Computed values

Task: estimate the DFT-LDA result for the (100) face of tetragonal STe₂Zn₃ (I4̄m2) (6.3 Å film).
Answer: surface energy γ 0.47 J/m^2

Q: What does HSE06@PBE give for an isolated sheet of Ge₂Sb₆Se₆SnTe₆ (remark: doubtful)?
A: The ionization energy is 5.37 eV.

Q: What does HSEsol give for the (110) face of cubic indium phosphide (F4̄3m) (8.4 Å film)?
A: The calculated VBM–CBM gap is 1.90 eV.
In the lab, InP (F-43m) shows a band gap of 1.3 eV (p-type).

Q: What does DFT (PBEsol) give for rhombohedral Cd₂O₈Ti₃ (R3̄m)?
A: The me* is 0.47 m₀.